Computed values

Compound & Method & Remark & Refractive index n at λ = 1550 nm \\
\hline
non-crystalline Ge7S50Se43 & r²SCAN with HSE06's shift & a learned potential made the glass & 2.254 \\
non-crystalline As23In7Se70 & r²SCAN with HSE06's shift & a learned potential made the glass & 2.815 \\
non-crystalline In15Sb27Se58 & r²SCAN with HSE06's shift & a learned potential made the glass & 3.331 \\
non-crystalline As40Ge11Te49 & r²SCAN with HSE06's shift & a learned potential made the glass & 4.082 \\
non-crystalline As22Sb27Sn15Te36 & r²SCAN with HSE06's shift & a learned potential made the glass & 5.346 \\
non-crystalline As30Ge11S16Te43 & r²SCAN with HSE06's shift & a learned potential made the glass & 3.648 \\
non-crystalline Sb20Se31Si43Te6 & r²SCAN with HSE06's shift & a learned potential made the glass & 3.376 \\
non-crystalline As28S21Se45Si6 & r²SCAN with HSE06's shift & a learned potential made the glass & 2.542 \\
non-crystalline As23Ge14S40Sb23 & r²SCAN with HSE06's shift & a learned potential made the glass & 3.163 \\
non-crystalline Se0.5As0.4Ge0.1 & r²SCAN with HSE06's shift & a learned potential made the glass & 2.880 \\
amorphous Ag19Ge13Se44S24 & r²SCAN with HSE06's shift & a learned potential made the glass & 2.926 \\
non-crystalline Ge34S10Se30Te26 & r²SCAN with HSE06's shift & a learned potential made the glass & 3.129 \\